Computed values

At the DD-PBE0 level, the N dopant at the O site of amorphous Ga-Zn-O with cation ratio Ga:Zn = 1:5 (O site with d(O–Ga) = 1.81 Å and d(O–Zn) = 1.86, 1.92 Å in the defect-free cell) (remark: a learned potential made the glass; not checked against measurements, and a related check on crystals missed; a single hole may be bound too weakly; one site in one model; includes a lasting rearrangement of the glass) shows a (+1/0) defect level below the bottom of the conduction band of 0.94 eV and a (+1/0) defect level above the top of the valence band of 2.67 eV.
At the ωB97M-V//r2SCAN+rVV10 level, HBr on aminated monoclinic-phase HfO2(001), 3.8 μ₂-NH2 and 3.8 μ₂-OH per nm² (0.95 intact molecules per nm²) (remark: not checked against measurements; the surface is metastable, as it has a lower form; at best metastable, as a reacted form is lower in r2SCAN+rVV10) shows an E_ads (negative for stable adsorption) of -0.42 eV.
According to ωB97X-D3(BJ), the gas-phase ligand exchange Si(CH3)3(N(CH3)2) + AlH3 → SiH(CH3)3 + AlH2(N(CH3)2) has a reaction entropy change ΔS at 298 K and a pressure of 1 bar of 5.4 J/(mol K) and a ΣZPE(products) − ΣZPE(reactants) of 8.1 kJ mol⁻¹.
At the r2SCAN + a wind-force scattering model level, the jump of one host Si atom into a neighboring Si vacancy in CoSi2 [No. 225] (jump vector (0, 0, 0.5) in fractional coordinates, jump length 2.66 Å) (remark: this method missed its lab check; may depend on the cell's size; its sign is often wrong in transition metals) shows a wind effective valence times resistivity, K, with the current parallel to the atomic jump (negative sign for a wind force along the electron flow) of 315 μΩ-cm.
At the PBEsol with a finer k-mesh on r2SCAN+rVV10 geometries level, the Ir/o-ZrO2/Ir stack in short circuit ((001)-oriented Pca2_1 film, (111)-oriented metal) (film: 8 cation layers, single domain, electrodes: FCC Ir strained to film, interfaces: abrupt, polarization reference: cubic fluorite) (remark: the same calculation in HSE06 missed its lab check; the electrode is strained by up to 6.2%) shows an n-type SBH (polarization away from the interface) of 2.26 eV, an electron barrier Φe at the interface with positive bound polarization charge of 1.99 eV, a p-type Schottky barrier with polarisation pointing away from the interface of 1.60 eV and a p-type Schottky barrier with polarisation pointing towards the interface of 1.87 eV.
At the ωB97M-V//ωB97X-D3(BJ) level, the gas-phase ion-pair formation e⁻ + SiPh(OMe) → SiPh⁺ + OCH3⁻ + e⁻ (remark: not checked against measurements) shows a thermochemical threshold Eth(0 K) of 9.61 eV.
According to harmonic transition-state theory on RPBE//rev-vdW-DF2, loss of one I atom from adsorbed AlClI to the surface, forming AlCl* and I*, on Al-terminated CuAl2(001) (θ phase) (remark: the saddle has no imaginary mode on a rigid slab) has a 200 °C forward rate constant, log10(k/s⁻¹) of 9.7, a 300 °C forward rate constant, log10(k/s⁻¹) of 10.2, a 400 °C forward rate constant, log10(k/s⁻¹) of 10.5 and a log10(k_rev/s⁻¹) at 300 °C, per site at unit coverages of 12.8.
At the harmonic transition-state theory on optB88-vdW//rev-vdW-DF2 level, SiH3F(ads) → SiH3(ads) + F(ads) on Si-terminated Mo5Si3(110) (remark: the same calculation in rev-vdW-DF2 missed its lab check on barriers; it probably has a faster way to split) shows a 200 °C forward rate constant, log10(k/s⁻¹) of -0.2, a 300 °C forward rate constant, log10(k/s⁻¹) of 2.1, a 400 °C forward rate constant, log10(k/s⁻¹) of 3.7, a log10(k_rev/s⁻¹) at 300 °C, per site at unit coverages of 0.4 and a log₁₀ of the surface reaction probability per collision from the gas phase at 300 °C of -4.7.
According to spin-polarized r2SCAN+rVV10 on geometries relaxed without spin, a shorted capacitor of tetragonal (P4mm) BaTiO3 (001) between Co-ended CoAl(001) electrodes (16 cation planes thick, ending in TiO2 below and BaO above, CsCl-type CoAl strained to fit the film, abrupt single-domain model, polarized toward the top interface) (remark: the same calculation in HSE06 missed its lab check; carriers spilled into the film in r2SCAN+rVV10, so barriers and fields reflect a pinned band edge, not the interface) has an n-type SBH (polarization away from the interface) of 0.47 eV, an electron barrier Φe at the interface with positive bound polarization charge of -0.20 eV, a p-type Schottky barrier with polarisation pointing away from the interface of 1.73 eV and a p-type Schottky barrier with polarisation pointing towards the interface of 2.40 eV.
At the ωB97M-V//r2SCAN+rVV10 level, the reaction O-H* + HfCl4 → O-HfCl3* + HCl at a full inhibitor layer of (dimethylamino)trimethylsilane (bound by SiMe3(NMe2) + H* → SiC3H9* + C2H7N; 2.0 per nm²) on (0001) surface of β-Si3N4 with 6.0 OH and 6.0 NH groups per square nanometre (1.50 nm² periodic slab model) (remark: not checked against measurements; from a constrained structure, not a true saddle; the slab has a lower form) shows a transition-state energy referenced to the reactants at infinite separation of 0.73 eV, an activation energy from the adsorbed state of 1.13 eV and a ΔE‡ shift of the TS level by the inhibitor (inhibited − uninhibited, best site on each) of 0.74 eV.
At the hybrid DFT (HSE06) level, Ta_i in monoclinic O2Zr [No. 14] (remark: a lower state may be missing; spin-orbit coupling matters here, and is left out; less sure for a partly filled d or f shell; a charge may not be stable; the host's gap may be too narrow; this method missed its lab check) shows a (+4/+3) defect level above the top of the valence band of 3.24 eV, a (+4/+3) defect level below the bottom of the conduction band of 2.03 eV, a (+3/+2) defect level above the top of the valence band of 3.27 eV and a (+3/+2) defect level below the bottom of the conduction band of 1.99 eV.
At the r2SCAN+rVV10 level, the etch step (*O)2SiF2 + CH3F(g) → (*O)SiF3 + *OCH3 (CH3F breaking the Si-O back bond; once the site has reacted with 1 HF) on α-cristobalite SiO2 cut along the (101) plane and hydroxylated to 4.9 Q³ Si–OH groups per nm² (lateral cell size: 1.63 nm²) (remark: charges from the smooth valence density) shows a QTAIM charge of the reacting Si atom in the transition state of 3.29 e, a QTAIM charge of the reacting O atom in the transition state of -1.50 e, a QTAIM charge of the reacting C atom in the transition state of 0.02 e and a QTAIM charge of the reacting F atom in the transition state of -0.77 e.
At the r2SCAN+rVV10 level, the Al/o-Hf0.5Zr0.5O2/Al stack in short circuit ((001)-oriented Pca2_1 film, (111)-oriented metal) (monodomain ordered-alloy ferroelectric 8 cation layers thick, fcc Al constrained to its in-plane lattice, abrupt interfaces, polarization with respect to Fm-3m fluorite) (remark: not checked against measurements; the electrode is strained by up to 6.9%) shows an out-of-plane polarization at the film center normalized to the bulk value of 103 %.
According to DFT-PBEsol, anatase-phase TiO2 in which 1 Pb and 2 Ta replace Ti atoms in a cell of 8 formula units (lowest-energy configuration found, zero stress, space group P2, axes of the ideal anatase cell with a ≤ b) (remark: not checked against measurements) has a lattice constant a of 3.812 angstrom, a unit cell parameter b of 3.812 angstrom, a lattice constant c of 10.802 angstrom, a cell volume divided by the number of formula units of 39.23 Å3 and a largest cell-angle deviation Δθ_max from 90° of 0.6 deg.
According to DFT-PBEsol, a 3-atom Au cluster on bare wurtzite ZnO(10-10) (lowest form found, unreacted with the surface) (remark: the same calculation in r2SCAN+rVV10 missed its lab check; the flat form isn't level) has an average adatom–adatom binding energy per atom of the cluster, isolated-adatom reference (positive = attractive) of 0.83 eV, a ΔE for detaching one adatom to infinite separation on the surface of 0.52 eV, an excess energy per atom relative to the bulk metal of 1.37 eV and an Eb/n relative to isolated gas-phase atoms (positive = bound) of 2.36 eV.
According to r2SCAN + a Boltzmann size-effect model, CrB-type ZrAl [Cmcm] ((100) top surface, current in that plane and perpendicular to [001], single crystal with fully diffuse surfaces) (remark: not checked against measurements; its bulk resistivity comes from a calculation that missed its lab check) has a resistivity of a 5 nm wide square wire at 295 K of 100 μΩ-cm, a resistivity of a 10 nm wide square wire at 295 K of 73.7 μΩ-cm and a resistivity of a 20 nm wide square wire at 295 K of 61.0 μΩ-cm.
At the RPBE level, Nb_Ni in AlNi [No. 221] (remark: not checked against measurements) shows a formation energy above that of the most favorable Nb site, at the Ni-rich extreme where the formation energy of a native defect falls to zero of 1.89 eV, a formation energy above that of the most favorable Nb site, at the Al-rich extreme where the formation energy of a native defect falls to zero of 0.08 eV and a relative formation energy of Nb (most stable site = 0) at chemical potentials midway between the two limits of 0.98 eV.
At the ωB97M-V//ωB97X-D3(BJ) level, the gas-phase dissociation SbMe2⁺ → SbMe + CH3⁺ (remark: not checked against measurements) shows a ΔE of dissociation at 0 K of 4.55 eV.
According to rev-vdW-DF2, WOCl2 adsorbed on W(110) (remark: some starts fell apart, so it may be short-lived) has a zero-point energy change on adsorption (ΔZPE) of 0.03 eV, a total net Bader charge summed over the adsorbate atoms of -1.03 e, a work function shift on adsorption at 1 adsorbate per 1.14 nm² of 0.23 eV and an ω_max of the adsorbate (harmonic) of 600 cm⁻¹.
According to LAK on r2SCAN geometries, a Ga atom (bonded to 4 O; 3.42 Å from the defect) at an O vacancy (charge +2; the missing O was bonded to 3 In and 1 Ga; nearest metals In at 2.2 Å, Ga at 2.4 Å, In at 2.4 Å, In at 2.6 Å and Ga at 3.4 Å) in InGaZnO4 with an amorphous structure (remark: such values missed their lab check; a learned potential made the glass) has a ⁷¹Ga quadrupole coupling constant (C_Q) of 18.9 MHz.
According to r2SCAN+rVV10, a single Mo adatom on Ru(0001) under 3% of biaxial tension (remark: not checked against measurements) has an activation energy for adatom hopping along the easiest direction of 0.546 eV.
At the rev-vdW-DF2 level, the reaction CHCO* → CHC* + O* on Mo(321) (remark: this method missed its lab check) shows a forward barrier Ea,fwd, referenced to the adsorbed reactant of 0.36 eV.
At the r2SCAN+rVV10 level, a wurtzite-type Al0.67Sc0.33N(0001) capacitor with N-terminated TiN(111) electrodes at zero bias (8 cation layers thick, ordered alloy with zigzag minority-cation chains, rocksalt TiN strained to match the film, abrupt interfaces, single domain, layers numbered from the interface the polarization points away from) (remark: not checked against measurements; the electrode is strained by up to 5.6%) shows an out-of-plane component of the cation–anion relative polar displacement for cation layer 7 of 0.50 angstrom and an out-of-plane component of the cation–anion relative polar displacement for cation layer 8 of 0.56 angstrom.
At the DFT (r2SCAN) level, an O atom (bonded to 3 In and 1 Zn; 3.06 Å from the defect) at interstitial H (charge -1; as H on metal; nearest metals In at 1.8 Å, Ga at 1.9 Å, In at 2.8 Å, In at 3.0 Å and In at 3.2 Å) in amorphous In-Ga-Zn oxide (In:Ga:Zn = 3:1:1) (remark: not checked against measurements; a learned potential made the glass; usually not the lowest form at this charge; without the cell's charged background, about 0.2 eV higher per unit of positive charge; with the core hole its sign may differ) shows an initial-state O 1s core-level binding energy shift relative to the O average in the defect-free film of -0.28 eV and an initial-state contribution to the O 1s binding energy shift, referenced to the same atom with no defect present of -0.29 eV.
According to LAK on r2SCAN geometries, a Zn atom (bonded to 5 O at 1.96 to 2.19 Å) in amorphous In-Ga-Zn oxide (In:Ga:Zn = 1:3:6) (defect-free, quenched sample 4) (remark: such values missed their lab check; a learned potential made the glass) has a ⁶⁷Zn quadrupole coupling constant (C_Q) of 22.1 MHz.
At the scalar-relativistic r2SCAN level, an isolated pair of neutral Ti and Ta atoms (lowest electronic state found, the interaction energy over the bare nuclei's repulsion) (remark: not checked against measurements) shows a ratio of the interatomic potential to the unscreened nuclear Coulomb repulsion at 0.3 Å of 0.117, a ratio of the interatomic potential to the unscreened nuclear Coulomb repulsion at 0.35 Å of 0.0909, a ratio of the interatomic potential to the unscreened nuclear Coulomb repulsion at 0.4 Å of 0.0708, a ratio of the interatomic potential to the unscreened nuclear Coulomb repulsion at 0.45 Å of 0.0555, a ratio of the interatomic potential to the unscreened nuclear Coulomb repulsion at 0.5 Å of 0.0440 and a ratio of the interatomic potential to the unscreened nuclear Coulomb repulsion at 0.6 Å of 0.0287.
According to r2SCAN+rVV10, MeSH adsorbed on bare RuO2(110) (0.85 intact molecules per nm²) (remark: the slab's magnetism is unchecked; the slab's magnetism is probably much exaggerated; at best metastable, as a reacted form is lower in r2SCAN+rVV10) has a shortest bond from adsorbate S to surface Ru of 2.44 angstrom, a shortest H···O hydrogen-bond distance (adsorbate S-H donor) of 2.01 angstrom, a largest change in S-H bond length on adsorption of 0.021 angstrom, a largest change in C-H bond length on adsorption of 0.007 angstrom and a largest change in S-C bond length on adsorption of -0.002 angstrom.
According to rev-vdW-DF2, single Zr atom on S-deficient freestanding monolayer 1H-TaS2, one S atom removed from the top surface (adsorbed from below) (remark: the same calculation in r2SCAN+rVV10 missed its lab check) has an out-of-plane position relative to the sheet centre plane of -2.54 angstrom.
According to optB88-vdW//PBE0-D3(BJ), the gas-phase reaction cyclo[CH2CH2CH2CH2CH2CH2CHCH] → cyclo[CH2CH2CH2CH2CH2CHCHCH] + H (remark: not checked against measurements) has a reaction enthalpy at 298 K of 333.4 kJ mol⁻¹.
According to PBEsol ΔSCF on HSE06 geometries, an O atom (bonded to 3 Al at 1.78 to 1.91 Å; 2.8 Å from the defect's centre; 4.1 Å into the amorphous Al2O3 from the interface) at an O vacancy (charge +2; 5.8 Å into the amorphous Al2O3 from the interface) in a stack of Al2O3 on the cation-terminated (001) face of In0.5Ga0.5As (remark: atoms' shifts narrowly missed their lab check; one small model of the interface; the alloy is an ordered stand-in; atoms move off their sites) has an O 1s chemical shift relative to the same atom in the absence of the defect of 0.18 eV, an initial-state term of ΔEB(O 1s) relative to the same atom in the defect-free model of 0.12 eV and an O 1s chemical shift due to final-state effects, relative to the same atom in the defect-free system of 0.06 eV.
According to a collision-limit estimate on CCSD(T)//PBE0-D3(BJ), the gas-phase reaction GaH2Ph → GaH2 + Ph (remark: not checked against measurements) has an upper bound on log10(k∞/s⁻¹) at 200 °C of -22.4, an upper bound on log10(k∞/s⁻¹) at 300 °C of -15.3 and an upper bound on log10(k∞/s⁻¹) at 400 °C of -10.3.
At the DFT (r2SCAN) level, the coherent twin boundary on (111) in Ir [No. 225] (in-plane biaxial strain of −2% (negative = compressive)) (remark: not checked against measurements) shows a planar fault energy of 210 mJ/m².